Computed values

## Ti3S4 (C2/m)
r2SCAN results
calculated band gap: 0.0 eV

## BiSn4In (C2/m)
RPBE results
remark: on (112)
double layer's capacitance in RPBE: 17.7 μF/cm²
potential of zero charge in RPBE: -0.92 V

## Co5ThP3H (Cmcm)
r2SCAN results
volume: 12 Å³/atom

## GaZr4Sn3Te2S2 (P-42m)
r2SCAN results
volume: 22 Å³/atom

## Ir2Rh5Ta4Hf2Sb7 (P1), (103) slab
r2SCAN results
remark: may be polar
surface energy: 1.8 J/m2

## WEu4O7 (P2_1), (101) slab
r2SCAN results
surface energy: 0.9 J/m2

## Hf3Si4AsTe (Pmmn)
r2SCAN results
formation energy: -0.6 eV/atom

## BeB12H12 (P62)
r2SCAN results
volume: 9 Å³/atom